Computed values

Formula & Space group & Case & Method & Result \\
\hline
TiRhGe & P$\bar{6}$2m & - & r2SCAN meta-GGA & density of states within about 0.2 eV of the Fermi level 0.811 states/eV per atom \\
ScHfIrPd & F-43m & - & DFT-LDA & density of states within about 0.2 eV of the Fermi level 0.701 states/eV per atom; mean Fermi velocity 4.550 10⁵ m/s \\
FeMg$_2$ & Cmcm & - & DFT-LDA & density of states within about 0.2 eV of the Fermi level 0.598 states/eV per atom; spin polarisation near the Fermi level -38.11 %; largest spin moment on one atom 2.365 μB \\
Ta$_4$W$_5$ & P$\bar{3}$m1 & - & rMS-RPBEl & density of states within about 0.2 eV of the Fermi level 0.619 states/eV per atom \\
hcp Al & - & ε_[0001] = +1.6%, uniaxial & MS2 & density of states within about 0.2 eV of the Fermi level 0.407 states/eV per atom; mean Fermi velocity 15.37 10⁵ m/s; uniaxial stress, positive in tension 0.830 GPa \\
Zr$_2$MoS$_6$ & C2/m & - & optB88-vdW & density of states within about 0.2 eV of the Fermi level 0.549 states/eV per atom; spin polarisation near the Fermi level 57.55 %; largest spin moment on one atom 1.284 μB \\
Fe$_6$ZnSi & P4/mmm & - & r2SCAN meta-GGA & density of states within about 0.2 eV of the Fermi level 0.532 states/eV per atom; spin polarisation near the Fermi level -31.03 %; largest spin moment on one atom 2.643 μB \\
Fe$_2$Al$_3$ & P$\bar{3}$m1 & keeping the Fe$_2$Ga$_3$ lattice & WC & density of states within about 0.2 eV of the Fermi level 0.757 states/eV per atom; spin polarisation near the Fermi level -52.84 %; largest spin moment on one atom 1.762 μB \\
MgAu2ZnAl & P3m1 & - & LAK & density of states within about 0.2 eV of the Fermi level 0.226 states/eV per atom \\
La2PtCu & Amm2 & - & DFT-LDA & density of states within about 0.2 eV of the Fermi level 0.973 states/eV per atom; mean Fermi velocity 3.574 10⁵ m/s \\
BaLaNi$_2$Sb$_2$ & P$\bar{3}$m1 & - & LDA (VWN) & density of states within about 0.2 eV of the Fermi level 0.644 states/eV per atom \\
In3GaN3Sb & Pm & - & r2SCAN meta-GGA & density of states within about 0.2 eV of the Fermi level 0.176 states/eV per atom \\